With rev-vdW-DF2//r2SCAN+rVV10, we obtain for SiMe3(NHSiMe3) adsorbed on amorphous SiO2 with 2.1 OSiMe3 and 2.1 OH per nm² (coverage 0.69 per nm², intact) (remark: not checked against measurements; one small patch, and a learned potential made the glass; the surface is metastable, as it has a lower form) an E$_{ad}$ (negative values indicate attraction to the surface) of -0.66 eV. Calculations on CH$_2$NH(ads) on the mixed Sc–Si termination of ScSi(010) (unit cell edges c < a < b) with optB88-vdW//rev-vdW-DF2 (remark: the same calculation in rev-vdW-DF2 missed its lab check) yield an adsorption energy, with more negative values meaning stronger binding of -1.80 eV and a formation energy relative to CH$_4$(g), NH$_3$(g) and H$_2$(g) of 0.54 eV. With rev-vdW-DF2//r2SCAN+rVV10, we obtain for EtOH adsorbed on Si(111), with one CH3 on each top Si atom (coverage 0.87 per nm², intact) (remark: not checked against measurements) an E$_{ad}$ (negative values indicate attraction to the surface) of -0.21 eV. With RPBE//rev-vdW-DF2, we obtain for SiCl3F adsorbed on Si-terminated NiSi2(111) (remark: the same calculation in rev-vdW-DF2 missed its lab check) an adsorption energy, with more negative values meaning stronger binding of 0.22 eV and a formation energy w.r.t. HF(g) + SiH$_4$(g) + HCl(g) + H$_2$(g) of -2.99 eV. Calculations on acetic acid adsorbed on fluorinated bixbyite Y2O3(111), with 3.1 bridging F per nm² (coverage 0.52 per nm², intact) with RPBE-D3//r2SCAN+rVV10 (remark: not checked against measurements; at best metastable, as a reacted form is lower in r2SCAN+rVV10) yield an E$_{ad}$ (negative values indicate attraction to the surface) of -1.19 eV. With ωB97M-V//r2SCAN+rVV10, we obtain for HfCl4 adsorbed on bare monoclinic HfO2(001) (coverage 0.95 per nm², intact) (remark: not checked against measurements; partly dissociated, with a bond stretched by over 18%; the surface is metastable, as it has a lower form; a bond of the surface opens) an E$_{ad}$ (negative values indicate attraction to the surface) of -4.61 eV. Calculations on SiMe2(NMe2)2 adsorbed on 4H-SiC(0001), with one OH on each top Si atom (coverage 1.02 per nm², intact) with ωB97M-V//r2SCAN+rVV10 (remark: not checked against measurements; an idealized termination) yield an E$_{ad}$ (negative values indicate attraction to the surface) of -0.66 eV. With vdW-DF2, we obtain for Zr(NMe2)4 adsorbed on bare Co(0001) (coverage 0.68 per nm², intact) (remark: the same calculation in r2SCAN+rVV10 missed its lab check) an E$_{ad}$ (negative values indicate attraction to the surface) of -1.08 eV.